First-principles data

Calculations on In4SbAs3 (space group Pmn21) with r2SCAN+rVV10 yield a K0 of 56 GPa. With r²SCAN, we obtain for MgSc4Al6O16 (magnesium scandium aluminum oxide) (space group P2/c) a K0 of 153 GPa. Calculations on Ca2Ti5O9 (calcium titanium oxide) (space group P1) with r2SCAN+U yield a K0 of 165 GPa. With r²SCAN, we obtain for Bi16O25 (bismuth oxide) (space group P1) a K0 of 45 GPa. Calculations on Sc4Zr9S24 (scandium zirconium sulfide) (space group C2/m) with r2SCAN+rVV10 yield a K0 of 44 GPa. Calculations on BaCuSi (barium copper silicide) (space group P213) with PBEsol yield a K0 of 57 GPa. With r²SCAN, we obtain for HfNd2BO2N3 (space group Pnma) a K0 of 171 GPa. Calculations on SnOHF3 (space group P21/m) with r2SCAN+rVV10 yield a K0 of 44 GPa. Calculations on K3O (space group P63/mcm) with r2SCAN+rVV10 yield a K0 of 4 GPa. Calculations on BaSc2Se4 (barium scandium selenide) (space group Cmcm) with r2SCAN+rVV10 yield a K0 of 62 GPa. Calculations on AuTa36Si17C18 (space group R3m) with r²SCAN yield a K0 of 235 GPa. With r²SCAN, we obtain for Ti4Sb3O2 (space group P4/mmm) a K0 of 91 GPa. Calculations on AgBiS2 (silver bismuth sulfide) (space group Pnma) with r²SCAN yield a K0 of 40 GPa. With r²SCAN, we obtain for Ca2IrTaO6 (calcium iridium tantalum oxide) (space group P21/c) a K0 of 193 GPa. Calculations on Rb2AgFeF6 (rubidium silver iron fluoride) (space group Fm-3m) with r2SCAN+U yield a K0 of 55 GPa. With r²SCAN, we obtain for TiSi5O12 (space group C2) a K0 of 31 GPa. With r²SCAN, we obtain for BaBPO5 (space group P3221) a K0 of 90 GPa. With r2SCAN+U, we obtain for Fe2Cr3O12 (iron chromium oxide) (space group P-1) a K0 of 57 GPa. Calculations on CsSm2AgSe4 (cesium samarium silver selenide) (space group Cmcm) with r²SCAN yield a K0 of 44 GPa. Calculations on CsCl-type CoSc with r²SCAN yield a K0 of 101 GPa. With r²SCAN, we obtain for Li6MgTe4 (lithium magnesium telluride) (space group P-4m2) a K0 of 29 GPa. Calculations on Ca14NaB5N15 (space group P4/m) with r²SCAN yield a K0 of 86 GPa. Calculations on Sn3Pb7Au3Pt7Sc3Th7 (space group R3m) with r2SCAN+rVV10 yield a K0 of 108 GPa. Calculations on hexagonal perovskite NiBaO3 with r²SCAN yield a K0 of 99 GPa.